DFT results

cubic Na3TeF in Pm-3m (-2.4% biaxial strain in the (001) plane, other dimensions held) was studied in HSE12+SOC, where its frequency of the lowest Γ-point optical mode (negative values denote imaginary frequencies) equals 117.7 cm-1.
Within hybrid DFT (HSE06), CoSb2-type iridium pernitride (+2.4% biaxial strain in the (010) plane, other dimensions held) is found to have a frequency of the lowest Γ-point optical mode (negative values denote imaginary frequencies) of 172.9 cm-1.
Within DFT (PBEsol), tetragonal La2AsS in P4/mmm is found to have a frequency of the lowest Γ-point optical mode (negative values denote imaginary frequencies) of 83.63 cm-1.
rhombohedral Mg5STe4 in R3m was studied in MACE-MPA-0 (machine-learned potential), where its frequency of the lowest Γ-point optical mode (negative values denote imaginary frequencies) equals 25.68 cm-1.
Within hybrid DFT (HSE06), Cd3Ga2 in P-3m1 (on the lattice of Ag3Ga2) is found to have a frequency of the lowest Γ-point optical mode (negative values denote imaginary frequencies) of 39.68 cm-1.
Within DFT (PBEsol), BiTe2 in C2/m is found to have a frequency of the lowest Γ-point optical mode (negative values denote imaginary frequencies) of 29.63 cm-1.
tetragonal Cs2SnCl2I2 in I4/mmm (+1.6% biaxial strain in the (100) plane) was studied in HISS+SOC, where its frequency of the lowest Γ-point optical mode (negative values denote imaginary frequencies) equals -113.4 cm-1.
hexagonal YAu5 in P6/mmm was studied in DFT (PBEsol), where its frequency of the lowest Γ-point optical mode (negative values denote imaginary frequencies) equals -41.69 cm-1.
Within DFT (PBEsol), monoclinic CsK2RbAu2P2 in Pm (+2% biaxial strain in the (001) plane) is found to have a frequency of the lowest Γ-point optical mode (negative values denote imaginary frequencies) of 33.86 cm-1.
CrB-type YGe in Cmcm (+3.6% shear strain between [010] and [100]) was studied in DFT (r2SCAN), where its frequency of the lowest Γ-point optical mode (negative values denote imaginary frequencies) equals 107.8 cm-1.
Within DFT (r2SCAN), trigonal MgSc2GeO6 in P-3m1 (+0.8% biaxial strain in the (0001) plane) is found to have a frequency of the lowest Γ-point optical mode (negative values denote imaginary frequencies) of 58.71 cm-1.
Within SevenNet-l3i5 (machine-learned potential), cubic NiAlGe in F-43m (+0.8% uniaxial strain along [110]) is found to have a frequency of the lowest Γ-point optical mode (negative values denote imaginary frequencies) of 191.9 cm-1.
rhombohedral PbMgSSe in R3m was studied in DFT (r2SCAN), where its frequency of the lowest Γ-point optical mode (negative values denote imaginary frequencies) equals 66.78 cm-1, its average lattice thermal conductivity at room temperature equals 1.427 W m-1 K-1, its κ_lat ⊥ c at room temperature equals 1.427 W m-1 K-1 and its lattice thermal conductivity (κxx + κyy + κzz)/3 at room temperature with one isotope per element equals 1.432 W m-1 K-1.
Sr3Se2Te in P-3m1 was studied in PET-OMat-S+D3(BJ) (machine-learned potential), where its frequency of the lowest Γ-point optical mode (negative values denote imaginary frequencies) equals 72.29 cm-1.
TiAg3 in P63/mmc (-2% biaxial strain in the (0001) plane) was studied in MACE-MPA-0 (machine-learned potential), where its frequency of the lowest Γ-point optical mode (negative values denote imaginary frequencies) equals 74.34 cm-1.
Within DFT (PBEsol), monoclinic aluminium selenide in Cc (+2% biaxial strain in the (001) plane) is found to have a frequency of the lowest Γ-point optical mode (negative values denote imaginary frequencies) of 46.96 cm-1, a mean high-frequency relative permittivity of 6.132 and a direction-averaged n(0) of 2.476.
Sr4SnTe5 in I4/mmm (-1.5% uniaxial strain along [001]) was studied in DFT (PBEsol), where its frequency of the lowest Γ-point optical mode (negative values denote imaginary frequencies) equals -48.38 cm-1.
Within DFT (PBEsol), tetragonal CaMgZn2Al in I-4m2 (-1.5% biaxial strain in the (001) plane) is found to have a frequency of the lowest Γ-point optical mode (negative values denote imaginary frequencies) of 108.7 cm-1.
PtNiGe2Si2 in R-3m (+2.4% uniaxial strain along [0001], other dimensions held) was studied in DFT (PBEsol), where its frequency of the lowest Γ-point optical mode (negative values denote imaginary frequencies) equals 56.48 cm-1.
trigonal SnGePb4 in P3m1 was studied in DFT (r2SCAN), where its frequency of the lowest Γ-point optical mode (negative values denote imaginary frequencies) equals 13.64 cm-1.
Within DFT (r2SCAN), tetragonal AuInAt4 in I-4 is found to have a frequency of the lowest Γ-point optical mode (negative values denote imaginary frequencies) of 14.14 cm-1.
Within MACE-MPA-0 (machine-learned potential), Cr3Al in Pm-3n (on the lattice of Cr3Si) is found to have a frequency of the lowest Γ-point optical mode (negative values denote imaginary frequencies) of 193.0 cm-1.
Within SevenNet-l3i5 (machine-learned potential), tetragonal Zn5Cu4 in I4/mmm (at 12 GPa) (remark: doubtful: it relaxed to a cell whose proportions differ from the given one's by over 8%) is found to have a frequency of the lowest Γ-point optical mode (negative values denote imaginary frequencies) of 129.8 cm-1.
Within hybrid DFT (HSE06), rhombohedral GdGa3O6 in R3 (+2.4% uniaxial strain along [0001], other dimensions held) is found to have a frequency of the lowest Γ-point optical mode (negative values denote imaginary frequencies) of 126.0 cm-1.